Compound & System & Theory & Remark & Most stable charge state for E_F at the valence band maximum of monolayer MoS2 [e] & Ground-state defect charge q with ε_F at the monolayer MoS2 conduction-band minimum [e] \\
\hline
singly coordinated O bonded to one Si near the a-SiO2/monolayer MoS2 interface & 0.8 Å into the amorphous SiO2 from interface 2 & TASK & one site in one model; shallow levels aren't counted; includes a wider rearrangement of the stack & 1 & -1 \\
oxygen interstitial (O_i) in the vicinity of the monolayer MoS2/a-HfO2 interface & 0.4 Å into the monolayer MoS2 from interface 1, bonded to 3 Hf at charge +1, bonded to 3 Hf at charge -2 & HSE06+D3(BJ) & one site in one model; shallow levels aren't counted; includes a wider rearrangement of the stack; the defect moves or rebonds away from this site; its depth differs with its charge & 0.00 & -2 \\
H-decorated V_S near the interface of h-BN on 1L MoS2 & 1.5 Å into the monolayer MoS2 from interface 1 & HISS & one site in one model; shallow levels aren't counted; includes a wider rearrangement of the stack & 1 & -1 \\